Computed values

Within DFT (r2SCAN), tungsten copper silicide (WCuSi) (No. 72) is found to have a computed electronic band gap of 0.00 eV.
thiospinel CuFeCr4S8 was studied in hybrid DFT (HSE06), where its computed electronic band gap equals 1.05 eV.
MnGeTeO6 (No. 33) was studied in r2SCAN+U+rVV10, where its computed electronic band gap equals 0.07 eV.
Within DFT (r2SCAN), manganese aluminum fluoride (MnAlF7) (No. 74) is found to have a computed electronic band gap of 2.29 eV.
Within an optimally tuned hybrid with spin-orbit coupling, cesium gallium antimonide (Cs6GaSb3) (No. 11) is found to have a computed electronic band gap of 1.43 eV.
Within r2SCAN+rVV10, GeTeSe (No. 88) is found to have a computed electronic band gap of 1.34 eV.
Li2Si2O5·10H2O (No. 9) was studied in hybrid DFT (HSE06), where its computed electronic band gap equals 3.98 eV.
SiO2 (I-42d) was studied in hybrid DFT (HSE06), where its computed electronic band gap equals 7.42 eV. When SiO2 (phase not stated) is measured, the band gap is 9.0 eV (indirect).
aluminum phosphate (No. 12) was studied in DD-RSH-CAM, where its computed electronic band gap equals 10.66 eV. In the lab, AlPO4 (phase not stated) shows an optical gap of 8.1 eV.
CmPS3 (No. 2) was studied in HSE06+D3, where its computed electronic band gap equals 2.88 eV.
silver copper iron telluride (AgCuFe2Te4) (No. 82) was studied in hybrid DFT (HSE06), where its computed electronic band gap equals 0.92 eV.
Rb3AsTeSeS2 (Pnma) was studied in hybrid DFT (HSE06), where its computed electronic band gap equals 2.53 eV.